Calculated properties

PW91 predicts that LiRu3Si2 in P6/mmm (on the lattice of YRu3Si2) has an electronic DOS in a window of about ±0.2 eV centered on the Fermi energy of 0.919 states/eV per atom, a spin polarization near the Fermi level of -11.04 % and a highest spin magnetic moment among all atomic sites of 0.504 μ_B.
r2SCAN meta-GGA predicts that tetragonal InAuO in P4/mmm, tetragonal (remark: doubtful: it relaxed to a cell whose proportions differ from the given one's by over 8%) has an electronic DOS in a window of about ±0.2 eV centered on the Fermi energy of 0.258 states/eV per atom, an average band velocity magnitude at E$_F$ of 5.748 10⁵ m/s, an elastic stiffness coefficient c$_{11}$ of 69.76 GPa, an elastic stiffness coefficient c$_{12}$ of 85.38 GPa, an elastic stiffness coefficient c$_{13}$ of 87.57 GPa and an elastic stiffness coefficient c$_{33}$ of 154.8 GPa.
DFT (PBEsol) gives orthorhombic CoNi$_2$Si$_6$ in Immm, orthorhombic (uniaxial [010] strain of +2%) an electronic DOS in a window of about ±0.2 eV centered on the Fermi energy of 0.150 states/eV per atom, a strain energy per atom of 1.811 meV per atom and a uniaxial normal stress (compression negative) of 2.492 GPa.
DFT (PBE) gives orthorhombic Au$_2$AgIn in Pmm2, orthorhombic ([001]–[100] shear strain: +2.4%) an electronic DOS in a window of about ±0.2 eV centered on the Fermi energy of 0.262 states/eV per atom and an average band velocity magnitude at E$_F$ of 11.48 10⁵ m/s.